Computed values

formula; space group; case; theory; remark; result
sinoite (Si2N2O); -; interstitial sulfur (S_{i}), in the lowest form on its migration path; DFT-PBEsol; "a rival form or path lies close; not checked against measurements"; "P_min (q = 0), lowest principal value of the elastic dipole tensor Pij (P > 0 for expansion) 2.3 eV; P2 (q = 0), elastic dipole tensor eigenvalue with P1 ≤ P2 ≤ P3 (positive for expansion) 4.5 eV; P1 in the 0 charge state (elastic dipole principal values ordered P1 ≥ P2 ≥ P3, positive for dilatation of the crystal) 5.4 eV"
cuprite Cu2O; -; complex formed by a copper vacancy defect and chlorine substituting for oxygen (Vac_{Cu}–Cl_{O}), in its lowest form at each charge; DFT (r2SCAN); not checked against measurements; "P_min (q = 0), lowest principal value of the elastic dipole tensor Pij (P > 0 for expansion) -0.6 eV; P2 (q = 0), elastic dipole tensor eigenvalue with P1 ≤ P2 ≤ P3 (positive for expansion) 0.0 eV; P1 in the 0 charge state (elastic dipole principal values ordered P1 ≥ P2 ≥ P3, positive for dilatation of the crystal) 0.0 eV"
Ni; Fm-3m; tin–vacancy pair (Vac_{Ni}–Sn_{Ni}), in the lowest form on its migration path; RPBE; this method missed its lab check; "lowest principal value of the force dipole tensor (positive when it dilates the crystal) 2.9 eV; intermediate principal elastic dipole component (sign convention: positive = expansive) 6.1 eV; largest principal value of the elastic dipole tensor (positive for lattice expansion) 7.0 eV"
alpha-Al2O3; R-3c; complex formed by yttrium substituting for aluminum and nitrogen substituting for oxygen (Y_{Al}–N_{O}), in its lowest form at each charge; DFT (r2SCAN); "the pair may not be bound; not checked against measurements"; "algebraically smallest eigenvalue of Pij, the elastic dipole tensor, in the -1 charge state with EF at the valence-band edge (positive if the crystal expands) 13.5 eV; intermediate principal value of the elastic dipole tensor (positive = expansive) for charge state -1, Fermi level at the VBM 32.7 eV; P1 in the -1 charge state for EF = Ev (elastic dipole principal values ordered P1 ≥ P2 ≥ P3, positive for dilatation of the crystal) 34.4 eV"
hafnium zirconium oxide (HfZrO4); Pc; complex formed by scandium substituting for hafnium and nitrogen substituting for oxygen (Sc_{Hf}–N_{O}), an ordered alloy, in its lowest form at each charge; DD-r2SCAN; "the supercell may bias an open shell's anisotropy; not checked against measurements"; "algebraically smallest eigenvalue of Pij, the elastic dipole tensor, in the +1 charge state with EF at the valence-band edge (positive if the crystal expands) 0.4 eV; intermediate principal value of the elastic dipole tensor (positive = expansive) for charge state +1, Fermi level at the VBM 6.5 eV; P1 in the +1 charge state for EF = Ev (elastic dipole principal values ordered P1 ≥ P2 ≥ P3, positive for dilatation of the crystal) 12.6 eV"
4H-SiC; -; complex formed by magnesium substituting for silicon and antisite carbon on the silicon sublattice (Mg_{Si}–C_{Si}), in its lowest form at each charge; hybrid DFT (HSE06); not checked against measurements; "algebraically smallest eigenvalue of Pij, the elastic dipole tensor, in the -1 charge state with EF at the valence-band edge (positive if the crystal expands) -7.2 eV; intermediate principal value of the elastic dipole tensor (positive = expansive) for charge state -1, Fermi level at the VBM -2.5 eV; P1 in the -1 charge state for EF = Ev (elastic dipole principal values ordered P1 ≥ P2 ≥ P3, positive for dilatation of the crystal) -1.1 eV"
monoclinic ZrO2; P21/c; Al on Zr's site next to Ta on Zr's site, in its lowest form at each charge; hybrid DFT (HSE06); "the supercell may bias an open shell's anisotropy; not checked against measurements"; "algebraically smallest eigenvalue of Pij, the elastic dipole tensor, in the -1 charge state with EF at the valence-band edge (positive if the crystal expands) -22.1 eV; intermediate principal value of the elastic dipole tensor (positive = expansive) for charge state -1, Fermi level at the VBM -7.4 eV; P1 in the -1 charge state for EF = Ev (elastic dipole principal values ordered P1 ≥ P2 ≥ P3, positive for dilatation of the crystal) -4.7 eV"
c-In2O3; -; complex formed by tungsten substituting for indium and aluminum substituting for indium (W_{In}–Al_{In}), in its lowest form at each charge; hybrid DFT (HSE06); not checked against measurements; "algebraically smallest eigenvalue of Pij, the elastic dipole tensor, in the +3 charge state with EF at the valence-band edge (positive if the crystal expands) -11.8 eV; intermediate principal value of the elastic dipole tensor (positive = expansive) for charge state +3, Fermi level at the VBM -10.6 eV; P1 in the +3 charge state for EF = Ev (elastic dipole principal values ordered P1 ≥ P2 ≥ P3, positive for dilatation of the crystal) -10.0 eV"